DFT results

Within DD-r2SCAN, Si substituting for B (SiB) in cubic boron arsenide (lowest formation energy configuration for each q) (remark: not checked against measurements) is found to have a V_rel (q = +1, E_F = VBM) of 14.0 Å^3, a relaxation volume at charge +1, Fermi level at the bottom of the conduction band of 13.0 Å^3, a dΔE_f/dε for (001) in-plane biaxial strain (positive in tension), q = +1, ε_F = 0 at the VBM of -195 meV/% and a strain coefficient of the formation energy for uniaxial stress along [110], tension positive, charge state q = +1, E_F = VBM of -96 meV/%. In substituting for Co (InCo) in B20 cobalt monosilicide was studied in r2SCAN (remark: not checked against measurements), where its Ω_rel equals 14.3 Å^3, its formation energy sensitivity to equibiaxial tensile strain in the (001) plane, ∂E_form/∂ε equals -271 meV/% and its strain coefficient of the formation energy for uniaxial stress along [100], tension positive equals -98 meV/%. In substituting for Sc (InSc) in L12 scandium trialuminide in Pm-3m, #221 was studied in RPBE (remark: not checked against measurements), where its Ω_rel equals 10.5 Å^3, its formation energy sensitivity to equibiaxial tensile strain in the (001) plane, ∂E_form/∂ε equals -85 meV/% and its strain coefficient of the formation energy for uniaxial stress along [100], tension positive equals -35 meV/%. A Si-site vacancy (VSi) in Pd2Si (palladium silicide) in P-62m, #189 (1b sublattice of Si) was studied in r2SCAN (remark: the crystal distorts easily, so it may depend on the cell), where its relaxation volume in a 180-site supercell equals -8.2 Å^3 and its shortest vacancy–Pd distance equals 2.35 Å. Within PBEsol, the Ag–vacancy pair (AgIr–VIr) in Ir (iridium) (in the lowest-lying minimum on its diffusion path) (remark: this method missed its lab check) is found to have an Ω_rel of -3.0 Å^3. An interstitial N atom (N(i)) in Ru (ruthenium) in P63/mmc, #194 was studied in r2SCAN, where its relaxation volume in a 216-site supercell equals 8.3 Å^3, its separation between the defect atom and its nearest Ru neighbour equals 2.01 Å and its Bader charge of the N defect atom equals -1.13 e. Within DD-r2SCAN, N substituting for O (NO) in theta-aluminum oxide (lowest formation energy configuration for each q) (remark: not checked against measurements) is found to have an Ω_rel at q = 0 of 2.6 Å^3. Cu on Si's site in alpha-quartz SiO2 in P3221 (in its lowest form at each charge) was studied in r2SCAN (remark: not checked against measurements), where its V_rel (q = -2, E_F = VBM) equals 12.1 Å^3 and its relaxation volume at charge -2, Fermi level at the bottom of the conduction band equals -17.7 Å^3. Within r2SCAN, F(i) diffusion in Ni3Si (trinickel silicide) in Pm-3m, #221 (at the top of the highest barrier on the 3D diffusion pathway, 4 Ni and 2 Si neighboring F) (remark: rough, from a coarse k-mesh) is found to have an Ω_rel of 16.2 Å^3. Within HSE06, interstitial C in zinc-blende SiGe in F-43m (an ordered alloy, in its lowest form at each charge) (remark: not checked against measurements) is found to have an Ω_rel at q = 0 of 9.3 Å^3, a minimum dE_f/dε over defect orientations for biaxial tensile strain in the (001) plane, charge state 0 of -150 meV/%, a (dE_f/dε_∥)_max over orientations, (001) biaxial strain, tension positive, q = 0 of 109 meV/%, a rate of change of the formation energy with uniaxial-stress tensile strain along [110], q = 0, lowest value over orientations of -72 meV/% and a highest slope of formation energy vs. tensile strain among defect orientations, uniaxial stress along [110], charge 0 of 105 meV/%. Within HSE06, Re substituting for In (ReIn) in bixbyite indium(III) oxide (lowest formation energy configuration for each q) (remark: not checked against measurements) is found to have a V_rel (q = +2, E_F = VBM) of -3.0 Å^3 and a relaxation volume at charge +2, Fermi level at the bottom of the conduction band of 8.8 Å^3. Interstitial Al in Cu2Al3 in P-3m1 was studied in r2SCAN, where its relaxation volume in a 180-site supercell equals 12.3 Å^3, its separation between the defect atom and its nearest Al neighbour equals 2.64 Å and its Bader charge of the Al defect atom equals 0.02 e. Ar on Si's site in CoSi2 in Fm-3m was studied in r2SCAN, where its relaxation volume in a 192-site supercell equals 12.2 Å^3, its separation between the defect atom and its nearest Co neighbour equals 2.38 Å and its Bader charge of the Ar defect atom equals -0.13 e. Within r2SCAN, the B–B complex (BSi–BSi) in 4H-silicon carbide (lowest formation energy configuration for each q) (remark: the pair may not be bound; not checked against measurements) is found to have a V_rel (q = -2, E_F = VBM) of -12.0 Å^3, a relaxation volume at charge -2, Fermi level at the bottom of the conduction band of -12.7 Å^3, a dΔE_f/dε for (001) in-plane biaxial strain (positive in tension), q = -2, ε_F = 0 at the VBM of 380 meV/%, a minimum ∂E_form/∂ε over orientations, uniaxial tension along [100] with lateral relaxation, charge state -2, Fermi level at E_v of 149 meV/% and a maximum strain derivative of the defect formation energy over orientations, uniaxial tension along [100], charge state -2, Fermi level at the VBM of 154 meV/%. A Zr-site vacancy (VZr) in Al3Zr (zirconium trialuminide) in I4/mmm, #139 (tetragonal D0₂₃ phase, Pearson symbol tI16) was studied in r2SCAN, where its relaxation volume in a 128-site supercell equals -5.8 Å^3. Within r2SCAN, Ru substituting for Si (RuSi) in NiSi (nickel monosilicide) in Pnma, #62 is found to have a relaxation volume in a 192-site supercell of 1.6 Å^3, a separation between the defect atom and its nearest Ni neighbour of 2.42 Å, a displacement of the Ru defect atom from its site center of 0.47 Å and a Bader charge of the Ru defect atom of -0.28 e.